DFT results

| compound | space group | functional | result |
|---|---|---|---|
| NbSbO5 | C2/c | HSE06 | calculated band gap 3.83 eV |
| YNb2Pd9 | I4/mmm | r2SCAN | elastic constant (C11) 245 GPa; elastic constant (C12) 152 GPa; elastic constant (C13) 139 GPa; elastic constant (C33) 250 GPa; elastic constant (C44) 89.3 GPa; elastic constant (C66) 108 GPa |
| LuAuAl | P-62m | r2SCAN | field gradient Vzz (Lu) -9.95 ×10²¹ V/m²; field gradient's asymmetry (Lu) 0.89; quadrupole coupling size (Lu) 839 MHz; highest NQR line (Lu) 165 MHz; field gradient Vzz (Al) 0.74 ×10²¹ V/m²; field gradient's asymmetry (Al) 0.16 |
| Y2MoO6 | C2/c | r2SCAN | electron density of states mass 14 m_e; effective density of conduction states at 300 K 1.3e+21 per cm³; distance to the next conduction band 0.00 eV; hole mass 2.4 m_e; hole density of states mass 5.7 m_e; effective density of valence states at 300 K 3.4e+20 per cm³ |
| KTlGa2Cl8 | R-3 | r²SCAN+rVV10 | hole mass (in the ab plane) 18 m_e; hole mass (along c) 7.8 m_e |
| InBi2 | P21/m | r²SCAN+rVV10 | nearest neighbours (In–Bi) 2.99 Å |
| ScHf5Zr6 | Cmmm | r2SCAN | volume 23.0 Å³ per atom |
| KCuBr2 | Cmcm | r²SCAN+SOC | valence spin splitting 0.00 meV; valence spin splitting coefficient α 0.00 eV Å; conduction spin splitting 0.00 meV; conduction spin splitting coefficient α 0.00 eV Å |